Simulation summary

## clean (001)-oriented monoclinic HfO₂ surface, surface Hf atom (bonded to 4 O, and to N of the adsorbate; 0.7 Å below the adsorbate-free surface's top heavy atom) beside intact adsorbed SiMe2(NMe2)2, adsorption density 0.95 nm⁻²
r2SCAN ΔSCF on r2SCAN+rVV10 geometries results
remark: its lab check passed, but had no case like this; the surface is metastable, as it has a lower form; a bond of the surface opens; less sure for a transition metal in a compound
hafnium 4f7/2 core-electron binding energy shift (ΔCEBE) from the same level in the substrate: 0.14 eV
Hf 4f7/2 XPS shift due to initial-state effects, measured from the substrate's own peak: 0.01 eV
ΔBE_final(Hf 4f7/2) vs. substrate peak: 0.13 eV

## Te(NiPr₂) + H channel of gas-phase TeH(NiPr₂) dissociation
PBE0-D3(BJ)//ωB97X-D3(BJ) results
remark: not checked against measurements
BDE at 0 K: 2.35 eV

## α-Al₂O₃(0001) slab with a fluorinated surface holding 15.3 F per nm², ligand transfer F* + CH3COCl → Cl* + CH3COF, which hands Cl to a top Al atom (originally bonded to 3 O and 3 F), surface area of 1.37 nm² per cell
RPBE//r2SCAN+rVV10 results
remark: not checked against measurements; a surface atom is also pulled from its site; the product has a lower form
net reaction energy including product desorption, relative to the separated reactants: 1.84 eV
energy change on desorption of the gaseous product: -0.20 eV

## bare Ge(100), with buckled dimers (p(2×2)), band of the C-H stretch of CH3 bonded to N (the highest in wavenumber of 3 such; 3 modes per cell) at the reacting site after the step Hf(NMe2)4 → Hf(NMe2)3* + NMe2*, 1.3 nm² cell
r2SCAN+rVV10 results
remark: not checked against measurements; the product may have lower forms
surface-normal component of the infrared intensity per cell: 42 km/mol

## amorphous-phase As₂Se₃, one NH3 molecule, at the bottleneck of one simulation cell, centered 2.03 Å from the nearest atom of the unperturbed glass, shortest guest–host contact H···Se 2.57 Å
transition-state theory on r2SCAN+rVV10 results
remark: not checked against measurements; a learned potential made the glass; a lower path may be missing; uncertain by an order of magnitude or more; a real film may be far more permeable
log₁₀[P/(mol m⁻¹ s⁻¹ Pa⁻¹)] (that cell, dilute gas, 200 °C): -20.0
log₁₀[P/(mol m⁻¹ s⁻¹ Pa⁻¹)] (that cell, dilute gas, 400 °C): -18.4

## the reaction Ir(EtCp)(cod)* + O* → Ir(cod)* + cyclo[C(CH2CH3)(O)CHCHCHCH]* on Ir(100), cod: 1,5-cyclooctadiene
r2SCAN+rVV10//rev-vdW-DF2 results
remark: the same calculation in rev-vdW-DF2 missed its lab check; the path may rise further; only an estimate, as no saddle converged
ΔE‡ from the separately adsorbed reactants: 0.37 eV

## ceria (CeO2) (Fm-3m), interstitial Pd
DFT-r2SCAN results
remark: the spin is unsure; a lower state may be missing
on-site magnetic moment of Pd in the +3 charge state, integrated over the PAW sphere: 0.46 Bohr magnetons
on-site magnetic moment of Pd in the +1 charge state, integrated over the PAW sphere: 0.62 Bohr magnetons
on-site magnetic moment of Pd in the -1 charge state, integrated over the PAW sphere: -0.04 Bohr magnetons

## a free-standing (100) film of 6 cation layers cut from polar orthorhombic (Pca21) HfO2, polar axis c, 1×2 cell, bare, doped with 2 Sc for Hf and 1 O vacancy per 51 Å² cell, dopants in the middle layers
r2SCAN+rVV10 results
remark: not checked against measurements; the doped film is only metastable; includes a rearrangement of a face
Sc substitution energy, bixbyite-structure Sc₂O₃ consumed and monoclinic HfO₂ produced: 0.655 eV per Sc
absolute change on doping in the vacuum-level difference between the two faces: 0.27 eV